monoclinic Ti5LiN6 (space group C2/m, monoclinic) by r²SCAN => magnetization M 0.0 μ_B/atom
hexagonal TlPt3B2 (space group P6/mmm, hexagonal) by GGA-PBEsol => magnetization M 0.0 μ_B/atom
LaTc2Si2B (space group P4/mmm) by r²SCAN => magnetization M 0.0 μ_B/atom
monoclinic BiSbCl2 (space group C2/m, monoclinic) by r2SCAN+rVV10 => magnetization M 0.0 μ_B/atom
hexagonal La3BN3F3 (space group P6_3/m, hexagonal) by r²SCAN => magnetization M 0.0 μ_B/atom
tetragonal ZnLiPS4 (space group I-4, tetragonal) by r²SCAN => magnetization M 0.0 μ_B/atom
monoclinic Ga2InSi3S3 (space group C2/m, monoclinic) by r²SCAN => magnetization M 0.0 μ_B/atom
cubic ScTl2KCl6 (space group Fm-3m, cubic) by r²SCAN => magnetization M 0.0 μ_B/atom
cubic Hg4Ag (space group Im-3m, cubic) by r²SCAN => magnetization M 0.0 μ_B/atom
cubic ZrNiTe (space group F-43m, cubic) by GGA-PBEsol => magnetization M 0.0 μ_B/atom
tetragonal Al4Ti (space group I4/m, tetragonal) by r²SCAN => magnetization M 0.0 μ_B/atom
monoclinic TiHfThO6 (space group Cm, monoclinic) by r²SCAN => magnetization M 0.0 μ_B/atom
cubic NbB12 (space group Fm-3m, cubic) by r²SCAN => magnetization M 0.0 μ_B/atom
rhombohedral Sn2PbI6 (space group R-3m, rhombohedral) by rev-vdW-DF2 => magnetization M 0.0 μ_B/atom
orthorhombic Ir2Dy7Te2 (space group Imm2, orthorhombic) by r²SCAN (remark: 4f moments left out) => magnetization M 0.0 μ_B/atom
rhombohedral CaBaNH (space group R-3m, rhombohedral) by r2SCAN+rVV10 => magnetization M 0.0 μ_B/atom